Calculated properties

crystal  system  method  distance from Ti to its nearest bonded O neighbour [Å]  longest Ti–O bond length [Å]  d(Ti–S_ads) [Å]
bare anatase TiO2(101)  surface Ti atom (bonded to 5 O, and to S of the adsorbate; 0.8 Å below the adsorbate-free surface's top heavy atom) beside intact adsorbed BuSH, coverage 0.86 per nm²  r2SCAN+rVV10  1.84  2.03  2.71